transition-state theory on HSE06-D3(BJ)//r2SCAN+rVV10 gives the reaction [C2H3O2]* + HfCl4 → Cl* + [C2H3O2]HfCl3 at a full inhibitor layer of acetic acid (bound by AcOH + OH* → C2H3O2* + H2O; 3.4 per nm²) on a-SiO2 (4.1 OH/nm²) (1.45 nm² slab cell, gas phase at 10 Pa) (remark: not checked against measurements; an unconfirmed saddle; one patch of a glass that a learned potential made; the separated products may be too high; the slab has a lower form; with estimated vibrations) a log₁₀ of the net reaction rate per surface site (s⁻¹) at 150 °C, side reactions ignored of -3.2, a log₁₀ of the net reaction rate per surface site (s⁻¹) at 250 °C, side reactions ignored of -0.7 and a log₁₀ of the net reaction rate per surface site (s⁻¹) at 350 °C, side reactions ignored of -0.6.